Co2GeSi (P21, no. 4) (under uniaxial strain of +3% in the [100] direction) was studied in DFT (PBE), where its a-axis length equals 4.672 Å, its b-axis lattice constant equals 4.497 Å, its length of lattice vector c equals 4.511 Å, its calculated density equals 7.660 g/cm^3, its avg. NN distance rNN equals 2.340 Å and its distance from cobalt to the closest atom in its first coordination shell equals 2.318 Å.
Within r2SCAN meta-GGA, stannite Cu2HgSiTe4 (I-42m, no. 121) is found to have an a-axis length of 6.152 Å, a length of lattice vector c of 11.85 Å, a calculated density of 6.416 g/cm^3 and an avg. NN distance rNN of 2.597 Å. As measured, it has a = 6.092, c = 11.831 Å (tetragonal) and a density of 6.551 g/cm³ (stannite, 300 K, X-ray).
Within DFT (PBE), ScInN2 (R-3m, no. 166) (under uniaxial strain of +2.4% in the [1-100] direction) is found to have an a-axis length of 3.340 Å, a length of lattice vector c of 15.70 Å, a calculated density of 6.263 g/cm^3, an avg. NN distance rNN of 2.281 Å, a distance from scandium to the closest atom in its first coordination shell of 2.263 Å and a distance from Sc to its farthest first-shell neighbor of 2.312 Å.
La2Cu2V3O10 (I4/mmm, no. 139) was studied in PBE+U, where its a-axis length equals 3.945 Å and its length of lattice vector c equals 25.77 Å.